{"compound": "In4S2Se3", "space_group": "C2/m", "system": "In-site Zn (next to 3 S and 3 Se), 1 of 12 replaced", "method": "HSEsol", "near-Fermi-level density of states (DOS, window half-width ≈ 0.4 eV) [states/eV per atom]": 0.179}
{"compound": "TaSn2 intermetallic", "space_group": "Fddd", "method": "HSE06", "near-Fermi-level density of states (DOS, window half-width ≈ 0.4 eV) [states/eV per atom]": 0.406}
{"compound": "Zr2PtGa2 intermetallic", "space_group": "P4/mbm", "system": "neutral Zr antisite on the Ga site, 30-atom simulation cell", "method": "r²SCAN", "near-Fermi-level density of states (DOS, window half-width ≈ 0.4 eV) [states/eV per atom]": 0.451}
{"compound": "lanthanum silver copper arsenide (La2AgCu3As4)", "space_group": "P-4m2", "method": "HSEsol", "near-Fermi-level density of states (DOS, window half-width ≈ 0.4 eV) [states/eV per atom]": 0.132}